Simulation summary

atomic N adsorbed on Si(100)-(2×1), with one Cl on each dimer atom (coverage 0.85 per nm²) was studied in r²SCAN+rVV10 (remark: the gap nearly closes, so it's sensitive to the cell and method; a bond of the surface opens), where its surface preparation energy (distortion to the adsorption geometry) equals 1.23 eV, its interaction energy of adsorbate and substrate frozen in their adsorbed geometries equals -6.02 eV, its nonlocal dispersion contribution to the adsorption energy equals -0.12 eV, its zero-point vibrational energy difference upon adsorption equals 0.10 eV and its highest harmonic wavenumber of the adsorbate equals 1178 cm-1. Within DD-r²SCAN, a missing O atom in m-hafnium oxide (on the O site with 3 Hf neighbours at a mean 2.08 Å, net spin 1 μB at charge +1 and 0 μB at charge 0, in a metastable form at charge 0) is found to have a configuration-coordinate difference ΔQ between the q = +1 and q = 0 equilibrium geometries of 3.40 amu^½ Å and a maximum atomic displacement between charge states +1 and 0 of 0.17 Å. one Co adatom on freestanding monolayer h-BN with a single V_B, in-plane lattice expanded by 2% biaxially (at the transition state for passing through) was studied in r²SCAN+rVV10, where its vertical distance from the sheet midplane equals 0.00 Å, its net atomic charge of Co from Bader analysis equals 1.28 e, its μ_Co (Hirshfeld) equals 2.79 μ_B, its total spin moment M_tot equals 4 μ_B, its minimum Co–N distance equals 1.74 Å and its deformation energy, E_def, of the 2D sheet equals 0.41 eV. Within LAK + defect scattering theory, Al substituting for Nb in NbSi2 (niobium disilicide) (P6222) (remark: not checked against measurements) is found to have an average residual resistivity per at.% over crystal directions, dilute limit of 63.1 μΩ cm per at.%.